First-principles data

According to transition-state theory on r2SCAN+rVV10, the reaction C8H18O3P* + H2O → OctPO3H2 + OH* at a full inhibitor layer of octylphosphonic acid (bound by OctPO3H2 + OH* → PC8H18O3* + H2O; 4.1 per nm²) on amorphous SiO2 surface bearing 4.1 OH groups per nm² (1.45 nm² cell, gas at 10 Pa) (remark: this method missed its lab check on layers' densities and losses; a higher saddle may lie on the way; no saddle was found; one patch of a glass that a learned potential made; the loss may only thin the layer; the reference surface relaxed to a lower form; the slab has a lower form) has a base-10 logarithm of the per-site net rate in s⁻¹ at 150 °C, assuming no competing reactions of -3.6, a base-10 logarithm of the per-site net rate in s⁻¹ at 250 °C, assuming no competing reactions of -0.8, a base-10 logarithm of the per-site net rate in s⁻¹ at 350 °C, assuming no competing reactions of 1.0 and a base-10 logarithm of the per-site net rate in s⁻¹ at 450 °C, assuming no competing reactions of 2.3.
According to transition-state theory on r2SCAN+rVV10, the reaction HfCl4 → HfCl3* + Cl* at a full inhibitor layer of butanoic acid (bound by nPrCOOH + OH* → C4H7O2* + H2O; 5.0 per nm²) on amorphous HfO2 surface bearing 6.7 OH groups per nm² (1.19 nm² cell, gas at 10 Pa) (remark: not checked against measurements; from a constrained structure, not a true saddle; in the adsorbed product the ligand only bridges to the surface; one patch of a glass that a learned potential made; other bonds change too; the inhibitors move aside, over an unknown barrier; the product can fall back, so it assumes a further step that takes 1 s; the top may be a constrained point on the way into the layer; the top of the way in, as none of the reaction's own was located; with estimated vibrations) has a base-10 logarithm of the per-site net rate in s⁻¹ at 150 °C, assuming no competing reactions of -9.2, a base-10 logarithm of the per-site net rate in s⁻¹ at 250 °C, assuming no competing reactions of -7.7 and a base-10 logarithm of the per-site net rate in s⁻¹ at 350 °C, assuming no competing reactions of -7.6.
According to transition-state theory on rev-vdW-DF2//r2SCAN+rVV10, the reaction Hf(NMe2)4 → Hf(NMe2)3* + NMe2* (Hf(NMe2)4 = tetrakis(dimethylamido)hafnium) at a full inhibitor layer of dichlorodimethylsilane (bound by SiMe2Cl2 → SiC2H6* + 2 Cl*; 2.0 per nm²) on bare W(110) (1.48 nm² cell, gas at 10 Pa) (remark: not checked against measurements; the inhibitors move aside, over an unknown barrier; the product can fall back, so it assumes a further step that takes 1 s; with estimated vibrations) has a base-10 logarithm of the per-site net rate in s⁻¹ at 150 °C, assuming no competing reactions of -10.1, a base-10 logarithm of the per-site net rate in s⁻¹ at 250 °C, assuming no competing reactions of -11.6 and a base-10 logarithm of the per-site net rate in s⁻¹ at 350 °C, assuming no competing reactions of -12.9.